Si-N bond scission by aqueous H2SO4 in Si(NH2)2F-NHSiH3 (a model cluster for Si3N4), 3 further explicit waters, etchant at 1 mol/L, its parts already together, associative path by ωB97M-V/SMD//B3LYP-D4 (remark: this method missed its lab check) => electronic energy of the third intermediate relative to the separated reactants (adduct) -165.4 kJ/mol, electronic energy of the fourth transition state relative to the separated reactants (Si-O forms) -144.9 kJ/mol, electronic energy of the fourth intermediate relative to the separated reactants (adduct) -151.1 kJ/mol, electronic energy of the fifth transition state relative to the separated reactants (H transfer) -150.9 kJ/mol, electronic energy of the fifth intermediate relative to the separated reactants (adduct) -171.3 kJ/mol, electronic energy of the sixth transition state relative to the separated reactants (3 H transfers) -144.0 kJ/mol
substitutional F at the O site in a-InGaZnO with In:Ga:Zn = 3:2:1, at an O site originally bonded to Ga at 1.97 Å, In at 2.12 Å, In at 2.19 Å, In at 2.22 Å, Fermi level at the conduction band minimum, against ½F2 and ½O2 by HSE06 (remark: a learned potential made the glass; not checked against measurements; one site in one model) => formation energy (charge +1) -1.09 eV, formation energy (charge -1) 1.71 eV
Co5 cluster adsorbed on clean TaC(100), unreacted with the surface by RPBE (remark: the same calculation in r2SCAN+rVV10 missed its lab check; a larger cell may hold a lower, longer shape) => energy of the heaped or upright form less the flat-lying form -0.44 eV
[Co(C2H4N4)(H2O)5]²⁺ complex in water, octahedral, quartet, ligand bound by 1 ring N, protonated at ring N; ligand, in any protonation state: 3-amino-1,2,4-triazole by B3LYP-D4/C-PCM with no outer waters => bond length from Co to the ligand's ring N 2.078 Å, shortest bond length from Co to water 2.130 Å, longest bond length from Co to water 2.158 Å
Ni(PF3)4* on Ni/Si-terminated NiSi(111) by rev-vdW-DF2 => zero-point energy change on adsorption 0.01 eV, net Bader charge on the adsorbate -0.11 e, work function change on adsorption (one adsorbate per 1.54 nm²) -0.04 eV, highest harmonic wavenumber of the adsorbate 894 cm-1
perovskite SrTiO3 with 1 Zr for Ti in 8 formula units, stress-free, space group R3, pseudocubic axes a ≤ b ≤ c, single domain at 0 K and fixed strain by LDA (remark: the same calculation in r2SCAN+rVV10 missed its lab check; seems to include a switch that may be irreversible; the cell is polar, so this may be a frozen ferroelectric's response; omits the quantum motion that keeps real SrTiO3 non-polar) => permittivity between fields of ±1 MV/cm (along c) 214, polarization induced by 1 MV/cm (along c, in the stiffer sense) 6.91 μC/cm², energy density stored at 1 MV/cm (along c, in the stiffer sense) 3.12 J/cm³, polarization induced by 1 MV/cm (along c, in the softer sense) 30.85 μC/cm², energy density stored at 1 MV/cm (along c, in the softer sense) 3.22 J/cm³
a 4-atom Au cluster on monolayer WSe2, lowest form found, unreacted with the surface by PBEsol (remark: the same calculation in r2SCAN+rVV10 missed its lab check) => binding energy per atom against isolated adatoms (positive if bound) 1.27 eV, energy to detach one atom as an isolated adatom 2.08 eV, energy per atom relative to the bulk metal 1.45 eV, binding energy per atom against free atoms (positive if bound) 2.28 eV, energy to split into adsorbed clusters of 2 and 2 atoms 1.31 eV
cubic CoSi2 (space group Fm-3m, #225), off-center substitutional Hf at the Co site by RPBE + defect scattering theory (remark: not checked against measurements; may not be converged with the cell's size) => residual resistivity in the dilute limit 19.7 μΩ cm per at.%
Si3N4/Si(001), N dangling bond (backed by two Si) (charge -1; 0.3 Å into the amorphous Si3N4 from the interface; nearest its centre are N at 0.0 Å, Si at 1.6 Å and Si at 1.6 Å) in a stack by PBEsol on HSE06 geometries (remark: atoms' shifts narrowly missed their lab check; one small model of the interface) => initial-state N 1s binding-energy shift caused by the defect (one atom 0.0 Å from the defect's centre) -2.07 eV, initial-state Si 2p binding-energy shift caused by the defect (one atom 1.6 Å from the defect's centre, the lower in value of 2 sorts there) -1.06 eV, initial-state Si 2p binding-energy shift caused by the defect (one atom 1.6 Å from the defect's centre, the higher in value of 2 sorts there) -0.94 eV, initial-state N 1s binding-energy shift caused by the defect (mean over 2 atoms 2.8 Å from the defect's centre) -0.61 eV, initial-state N 1s binding-energy shift caused by the defect (mean over 2 atoms 2.9 Å from the defect's centre) -0.53 eV, initial-state Si 2p binding-energy shift caused by the defect (one atom 3.3 Å from the defect's centre) -0.39 eV
low-cristobalite SiO2 (101) facet terminated by single silanols at 4.9/nm², C atom (bonded to 2 H, O and C; one of 4 alike) of intact adsorbed Ti(OEt)4, coverage 0.61 per nm² by PBEsol ΔSCF on r2SCAN+rVV10 geometries (remark: its lab check passed, but had no case like this) => core-level C 1s binding energy (from the vacuum level of the adsorbate-free surface, calibrated to one measured line) 291.39 eV
NiAl (space group Pm-3m), interstitial Al by r2SCAN + defect scattering theory (remark: not checked against measurements; a host atom left its site as it relaxed; may depend on the cell's size) => residual resistivity in the dilute limit 11.5 μΩ cm per at.%
bixbyite In2O3, In vacancy defect, charge +2, spin 3/2, on the In site with 6 O at a mean 2.19 Å, about C2 symmetry, nucleus: O with 1 O at 1.31 Å and 1 In at 2.47 Å, 3.51 Å from the atom with the most spin, mean of 2 alike by r2SCAN on HSE06 geometries (remark: a lower, rearranged state exists; the state is in doubt; the ground state is unsure; the sign means little, as η is near 1) => quadrupole coupling eQVzz/h of ¹⁷O -14.1 MHz